Computed values

Si2N2O (Cmc21), Ag_i, in the lowest form on its migration path / r2SCAN meta-GGA (remark: not checked against measurements) / Ω_rel for q = +1 with E_F at the valence-band maximum 1.4 Å3 / relaxation volume in charge state +1 with the Fermi level at the conduction band minimum 12.0 Å3
HfZrO4 (Pc), N_O–Ta_Hf center, an ordered alloy, in its lowest form at each charge / r2SCAN meta-GGA (remark: not checked against measurements) / Ω_rel for q = -2 with E_F at the valence-band maximum 5.5 Å3 / relaxation volume in charge state -2 with the Fermi level at the conduction band minimum 1.3 Å3 / linear strain dependence of the formation energy under in-plane biaxial tension on (001), defect charge -2, Fermi level pinned at the valence band edge -66 meV/% / strain coefficient of the formation energy for uniaxial stress along [100], tension positive, charge state q = -2, E_F = VBM 20 meV/%